Calculated properties

r2SCAN run on Zn₂TiO₄ [Fd-3m, no. 227], neutral vacant zinc site, supercell of 28 atoms finished: M_tot per cell = 2 Bohr magnetons, highest spin magnetic moment among all atomic sites = 0.143 Bohr magnetons
PBEsol run on Ag₃Al(001) slab [C2/c, no. 15], 4.7 Å slab finished: electron work function = 4.57 eV
LDA run on Ba₃Sr₂Pd(100) slab [Immm, no. 71], 8.7 Å slab finished: density of states N(E) averaged over approximately E_F ± 0.2 eV = 1.005 states/eV per atom
r2SCAN run on La₂MnRh₄Ge₃ [P-4m2, no. 115], neutral carbon in an interstitial position, 30-atom cell, μ_i = μ_i(pure element) (remark: not the ground state) finished: ΔE_f = 1.78 eV